{"compound": "hydroxylated monoclinic HfO2(-111), with 2.3 terminal OH and 2.3 bridging OH per nm²", "system": "surface O atom (bonded to H, and to C of the adsorbate; 2.2 Å above the adsorbate-free surface's top heavy atom) beside reacted COS (turned into CHO2S (with OH from the slab, on Hf)), coverage 0.76 per nm²", "method": "r2SCAN on r2SCAN+rVV10 geometries", "remark": "other products may be lower", "ground-state QTAIM charge of O [e]": -1.18, "Bader charge on O in the core-hole state, including the charge of the hole [e]": -0.76}
{"compound": "monoclinic O2Zr", "system": "C incorporated on the O sublattice next to Nb incorporated on the Zr sublattice (CO–NbZr), charge +3, on the O site with 3 Zr at 2.05 to 2.16 Å, atom: O with 1 C at 1.49 Å, 1 Nb at 2.13 Å and 2 Zr at 2.36 to 2.51 Å, 1.5 Å from the defect", "method": "r²SCAN", "O Bader charge q (ground state) [e]": -1.18, "Δq_Bader(O) relative to the pristine bulk [e]": 0.12}
{"compound": "(101) face of alpha-cristobalite SiO2 carrying 4.9 hydroxyls per square nanometre as single silanols", "system": "O atom (in CH3AlClO3; bonded to O and C; accepting an H bond from O) of the adsorbed product of the step O-AlMeCl* + O3 → O-AlCl(CH2-OOOH)* (earlier: AlMe2Cl monomer binds at O-H and loses Me as CH4), adsorbed at an areal density of 0.61/nm²", "method": "r2SCAN on r2SCAN+rVV10 geometries", "remark": "the product may have lower forms", "ground-state QTAIM charge of O [e]": -0.54, "Bader charge on O in the core-hole state, including the charge of the hole [e]": -0.30, "screening electrons gained by the adsorbate with the core hole (Bader count, which overstates charge transfer)": 0.12}
{"compound": "α-quartz GeO2", "system": "Hf incorporated on the Ge sublattice next to a missing O atom (HfGe–VO), charge +2, atom: O with 1 Ge at 1.74 Å and 1 Hf at 1.97 Å, 1.9 Å from the defect", "method": "r²SCAN", "O Bader charge q (ground state) [e]": -1.19, "Δq_Bader(O) relative to the pristine bulk [e]": 0.07}
{"compound": "bare TiN(100)", "system": "O atom (in C3H7O; bonded to C, and to Ti of the surface) of the adsorbed product of the step Ti(OiPr)4 → Ti(OiPr)3* + OiPr*, coverage 0.86 per nm²", "method": "r2SCAN on r2SCAN+rVV10 geometries", "remark": "not fully relaxed in its magnetic state; the product may have lower forms; the hole is probably overscreened in this small cell", "Bader charge on O in the core-hole state, including the charge of the hole [e]": -0.73, "screening electrons gained by the adsorbate with the core hole (Bader count, which overstates charge transfer)": 0.52}
{"compound": "hydroxylated (010) surface of β-Ga2O3 with OH densities of 5.8 nm⁻² (terminal) and 5.8 nm⁻² (bridging)", "system": "surface O atom (bonded to 2 Ga, and to Al of the adsorbate; 1.8 Å below the adsorbate-free surface's top heavy atom) beside the adsorbed product of the step O-H* + AlCl3 → O-AlCl2* + HCl, adsorbed at an areal density of 0.73/nm²", "method": "r2SCAN on r2SCAN+rVV10 geometries", "remark": "the product may have lower forms", "ground-state QTAIM charge of O [e]": -1.40, "Bader charge on O in the core-hole state, including the charge of the hole [e]": -0.82}
{"compound": "hexagonal La2O3", "space_group": "P-3m1", "system": "Al incorporated on the La sublattice next to a missing O atom (AlLa–VO), charge 0, on the O site with 4 La at 2.37 to 2.45 Å, atom: O with 1 Al at 1.84 Å and 3 La at 2.49 to 2.57 Å, 1.8 Å from the defect", "method": "r²SCAN", "O Bader charge q (ground state) [e]": -1.53, "Δq_Bader(O) relative to the pristine bulk [e]": -0.17}
{"compound": "clean MgO(100)", "system": "surface O atom (bonded to 5 Mg, and to Si of the adsorbate; 0.1 Å above the adsorbate-free surface's top heavy atom) beside intact adsorbed SiH3(NMe2), adsorbed at an areal density of 0.71/nm²", "method": "r2SCAN on r2SCAN+rVV10 geometries", "ground-state QTAIM charge of O [e]": -1.69, "Bader charge on O in the core-hole state, including the charge of the hole [e]": -0.98}